Computed values

- zincblende gallium(III) arsenide, oxygen incorporated on the arsenic sublattice (OAs), charge 0, spin 1/2, about C3v symmetry, nucleus: As with 4 Ga at 2.45 to 2.48 Å, 8.33 Å from the atom with the most spin, mean of 6 alike: DD-PBE0 on HSE06 geometries (remark: this charge is never the stable one; the isotropic part lacks core polarization) isotropic ⁷⁵As hyperfine coupling a 9.59 MHz, axial ⁷⁵As hyperfine coupling b (A∥ = a + 2b) 0.85 MHz
- XeF2/m-HfO2(-111) adsorption system, fluorinated surface with 18.3 fluorine atoms/nm², molecular adsorbate, areal density 0.76 nm⁻²: r²SCAN+rVV10 (remark: the surface is metastable, as it has a lower form; a bond of the surface opens) shortest bond from adsorbate F to surface Hf 2.19 Å, largest change in Xe-F bond length on adsorption 0.138 Å
- La-doped ZnO (P63mc, 6.25% of Zn sites substituted, 2.6×10²¹ cm⁻³), periodic charge-neutral doping, pristine r2SCAN lattice constants, SOC not included: TASK on r²SCAN geometries (remark: not checked against measurements) shift of the valence band edge on doping (aligned at the host's cores) 0.055 eV, spectral weight kept by the valence band edge 74 %, share of the valence band edge on La 0.1 %, shift of the conduction band edge on doping (aligned at the host's cores) -0.030 eV, spectral weight kept by the conduction band edge 87 %, share of the conduction band edge on La 3.5 %
- adsorbed MoF5 on Si-terminated tetragonal MoSi2(112): rev-vdW-DF2 shortest bond from adsorbate Mo to surface Mo 2.86 Å, shortest bond from adsorbate Mo to surface Si 2.87 Å, shortest bond from adsorbate F to surface Si 1.73 Å, longest Mo-F bond length within the adsorbate 2.29 Å
- amorphous sp²-bonded BN, reaction B-N + NH3 → B-NH2 + H-N of one molecule with one B-N bond, at one 1.47 Å bond picked as typical, with the attacked B bonded to 3 N, and the leaving N to 3 B at angles of 110° and 122° to the bond, in the product: r²SCAN+rVV10 (remark: the glass is a bond-switching model; other bonds change too; the attacked bond doesn't fully break) distance from the attacked B to the leaving N 1.65 Å, distance from the attacked B to the molecule's N 1.66 Å, distance from the molecule's N to the transferred H 2.26 Å, distance from the leaving N to the transferred H 1.03 Å
- Y,Ti-codoped m-Hf0.5Zr0.5O2 (P21/c), 12.5% Y and 6.25% Ti per cation site, compensating V_O on 3.12% of O sites, 0 GPa, Hf13Zr13Y4Ti2O62 quasirandom supercell, single configuration: LDA (remark: not checked against measurements) energy relative to the polar Pca21 phase -16.2 meV per formula unit
- an isolated pair of neutral Be and Se atoms, lowest electronic state found, relative to the separate atoms: scalar-relativistic ωB97M-V (remark: not checked against measurements) interaction energy (0.1 Å apart) 9497.6 eV, interaction energy (0.125 Å apart) 6586.4 eV, interaction energy (0.15 Å apart) 4763.1 eV, interaction energy (0.2 Å apart) 2712.1 eV, interaction energy (0.25 Å apart) 1694.0 eV, interaction energy (0.3 Å apart) 1142.0 eV
- amorphous SiO2 with 4.1×10¹⁴ F atoms/cm², ligand transfer F* + Hacac → acac* + HF, which hands acac to a top Si atom (originally bonded to 3 O and 1 F), in-plane supercell area: 1.45 nm2: transition-state theory on HSE06-D3(BJ)//r²SCAN+rVV10 (remark: r2SCAN+rVV10 missed its lab check on barriers; a higher saddle may lie on the way; one patch of a glass that a learned potential made) log10 of the rate of crossing the barrier in s⁻¹ (from the gas at 1 Torr, per free site, 150 °C) -6.6, log10 of the rate of crossing the barrier in s⁻¹ (from the gas at 1 Torr, per free site, 250 °C) -5.4, log10 of the rate of crossing the barrier in s⁻¹ (from the gas at 1 Torr, per free site, 350 °C) -4.6, log10 of the rate constant of crossing the barrier in s⁻¹ (from the adsorbed state, 150 °C) -1.7, log10 of the rate constant of crossing the barrier in s⁻¹ (from the adsorbed state, 250 °C) 0.8, log10 of the rate constant of crossing the barrier in s⁻¹ (from the adsorbed state, 350 °C) 2.5